Computed values

NiV2F12 (P-1, No. 2), 2D sheet, 2 layers thick by DFT-r2SCAN -> maximum atom-resolved spin moment 1.755 Bohr magnetons